Q: What does r2SCAN give for Cd2MgZn3S2Se4 (#1)?
A: The hole effective mass (harmonic mean over directions) is 0.401 mₑ, the highest Γ-point phonon frequency of the simulation cell is 348.9 cm-1 and the E_mix (ref. CdZn2SSe2 and CdMg2SSe2, both Imm2) is 4.722 meV/atom.

Task: estimate the rVV10 result for Zr2VZn (#123).
Answer: DOS within ~0.2 eV of E_F 1.446 states/eV per atom and avg. Fermi velocity v_F 2.561 10⁵ m/s

Q: What does PBEsol give for Hf2TiMnAl3 (P6mm) (+2% uniaxial strain along [11-20], other dimensions held)?
A: The DOS within ~0.2 eV of E_F is 0.770 states/eV per atom, the spin polarization around the Fermi energy is 32.58 %, the maximum atom-resolved spin moment is 1.703 Bohr magnetons, the E(ε) − E(0) is 4.229 meV/atom and the uniaxial stress (+ tensile, − compressive) is 3.856 GPa.

Q: What does HSE06+D3(BJ) give for 1T-SiTe2 (P-3m1) (+2% uniaxial strain along [11-20])?
A: The lowest q = 0 optical phonon frequency ν_opt (minus sign if imaginary) is 87.88 cm-1.